Calculated properties

CoGaCrO4 (P4122); r²SCAN+U and HSE06; ε_inf: 4.23; ionic dielectric constant: 5.89; RI: 2.06; birefringence: 0.006; sub-gap reflectivity R: 0.120; optical polarizability: 9.05 Å³ per formula unit
Cs4Au6S5 (P31m); r²SCAN and r²SCAN+rVV10; ε_inf: 4.40; ionic dielectric constant: 2.36; RI: 2.10; birefringence: 0.236; sub-gap reflectivity R: 0.125; optical polarizability: 59.9 Å³ per formula unit
Pd3Bi2S2 (I213); PBEsol+SOC; unscreened plasma frequency: 2.7 eV; root-mean-square Fermi velocity: 0.46 ×10⁶ m/s; density of states at the Fermi level for both spins: 0.27 per eV per atom; λ: 0.40; λ_tr: 0.40; phonon energy at which the cumulative transport electron-phonon coupling reaches half its total: 7.5 meV
NiV2Te2O10 (P-1), 600 K; r²SCAN+U; a-axis lattice thermal conductivity: 2.2 W/m-K; LTC along the b-axis: 3.0 W/m-K; κ_L along c: 2.3 W/m-K
cubic Mg2Si; DFT-r2SCAN; ω_LO,max: 353 cm-1 [experimental value: zone-centre LO phonon = 350 cm⁻¹ (300 K, free-carrier Drude term subtracted, dispersive Fourier reflection spectroscopy)]
V3GeC (Cmcm); DFT-r2SCAN; unscreened plasma frequency: 3.1 eV; root-mean-square Fermi velocity: 0.28 ×10⁶ m/s; ω_log: 25 meV; coupling-weighted RMS phonon energy: 34 meV; λ⟨ω²⟩: 520 meV²; median phonon energy weighted by α²F(ω)/ω: 27 meV
Cu2MoO5 (C2/m), at 300 K; DFT-r2SCAN; a-axis lattice thermal conductivity: 2.2 W/m-K; LTC along the b-axis: 1.3 W/m-K; κ_L along c: 1.3 W/m-K
ZrS2 (R-3m); r²SCAN+rVV10; nearest-neighbour Zr–S distance: 2.57 Å